WN (P3m1), neutral N vacancy, under +1% of biaxial strain in the (0001) plane, 36-atom cell | rev-vdW-DF2 | D(E) averaged from about 0.4 eV below to about 0.4 eV above E_F: 0.467 states/eV per atom
platinum ditelluride (P3̄m1, No. 164), neutral antisite Pt on the Te sublattice (Pt(Te)), 27-atom host supercell | GGA-PBE | D(E) averaged from about 0.4 eV below to about 0.4 eV above E_F: 0.364 states/eV per atom